tetragonal BaPd2InSb in P4/nmm, tetragonal by r2SCAN => Fermi-level density of states g(E_F) in the presence of SOC 0.73 per eV per atom
C10H22N2O in C2/c by r2SCAN+rVV10 => V_zz at the O nucleus -13.1 ×10²¹ V/m², O quadrupolar asymmetry parameter η_Q 0.77, O NQCC (absolute value) 8.10 MHz, highest nuclear quadrupole resonance frequency of oxygen 2.23 MHz, V_zz at the N nucleus -9.46 ×10²¹ V/m², N quadrupolar asymmetry parameter η_Q 0.13
monoclinic PbIn2I8 in C2/m, monoclinic by HSE06 => computed minimum vertical gap between the valence and conduction bands 2.74 eV, computed band gap with SOC 2.43 eV, computed smallest direct gap including spin–orbit coupling (SOC) 2.46 eV
orthorhombic Y3Sc4 in Immm, orthorhombic by r2SCAN => number of electrons in occupied 4d states per Y atom 2.3, occupied Y 4d band center relative to the Fermi level -1.01 eV, number of electrons in occupied 3d states per Sc atom 1.7, occupied Sc 3d band center relative to the Fermi level -0.83 eV
orthorhombic Ca3Cu2Ga3 in Cmcm, orthorhombic by r2SCAN => shortest Cu–Ga distance 2.50 Å, shortest Ca–Ga distance 3.01 Å, shortest Ca–Cu distance 3.04 Å
monoclinic Y2PtGa3 in Cm, monoclinic by r2SCAN => interband part of Im ε(ω) at a photon energy of 3 eV 14, interband part of Im ε(ω) at a photon energy of 5 eV 8.8
Gd3ScO6 in Cmc21 by r2SCAN => V_zz at the Sc nucleus -6.02 ×10²¹ V/m², Sc quadrupolar asymmetry parameter η_Q 0.81, Sc NQCC (absolute value) 32.0 MHz, highest nuclear quadrupole resonance frequency of scandium 6.39 MHz
monoclinic AgBiF5 in C2/c, monoclinic by r2SCAN => mean local plus induced spin moment per Ag atom 0.90 Bohr magnetons
MnNiGe in P4/nmm by r2SCAN => magnetization 0.92 T, P(E_F) 2 %
K8I3Br4Cl in R-3m by r2SCAN+rVV10 => mean K Bader volume 22.4 Å^3, mean I Bader volume 59.2 Å^3, mean Br Bader volume 49.1 Å^3, mean Cl Bader volume 44.5 Å^3
NiIn2Te4 in P1 by r2SCAN+rVV10 => C45 0.7 GPa, C46 -1.6 GPa, C56 5.1 GPa
cubic Nb6IrAu in Pm-3, cubic by r2SCAN => cell volume per atom 17 Å³/atom
tetragonal BaFeAsO in P4/nmm, tetragonal by r2SCAN => mean Bader effective charge Q_B of Ba 1.47 e, mean Bader effective charge Q_B of Fe 0.62 e, mean Bader effective charge Q_B of As -0.88 e, mean Bader effective charge Q_B of O -1.21 e
orthorhombic La4BiAs3 in Pmmm, orthorhombic by r2SCAN+rVV10 => cell volume per atom 31 Å³/atom
tetragonal Ni6AlSi in P4/mmm, tetragonal by r2SCAN => mean Bader effective charge Q_B of Ni -0.42 e, mean Bader effective charge Q_B of Al 2.05 e, mean Bader effective charge Q_B of Si 0.46 e
tetragonal LaMg6Ge2 in P4/mmm, tetragonal by r2SCAN => spectral reflectance R(λ) at 450 nm 68 %, spectral reflectance R(λ) at 550 nm 68 %, spectral reflectance R(λ) at 633 nm 67 %, spectral reflectance R(λ) at 650 nm 66 %